Crystal & Space group & Functional & Remark & Theoretical bandgap [eV] \\
\hline
LiNa2Br3 & Immm & HSE06 & - & 5.63 \\
HgC12N6H8Br2 & P-1 & HSE06 & - & 2.54 \\
Sn2Sr3As4 & C2/c & r2SCAN+rVV10 & - & 0.24 \\
FeHf6Si2 & P-62m & r2SCAN & - & 0.00 \\
Cu2CdGeTe3S & Cm & HSE06 & - & 0.76 \\
double perovskite barium erbium niobate & - & r2SCAN & 4f levels left out & 3.53 \\
C7H13NO8 & P21 & HSE06 & - & 6.15 \\
LaYIr2P2O2 & P4mm & r2SCAN & - & 0.00 \\
PdMgPr2O6 & P21/c & r2SCAN & 4f levels left out & 2.10 \\
Pd2LaAsP & P4/nmm & r2SCAN & - & 0.00 \\
HgTlKF6 & P312 & HSE06 & - & 4.17 \\
CuSrF4 & I4/mcm & HSE06 & - & 5.56 \\
MoPuEu2O6 & C2/m & HSE06 & - & 0.09 \\
Ta2Tl4Se11 & P-1 & HSE06 & - & 1.63 \\
Cr5SnSe8 & Cm & HSE06 & - & 0.00 \\
MoMgLiCl6 & P-31c & HSE06 & - & 3.63 \\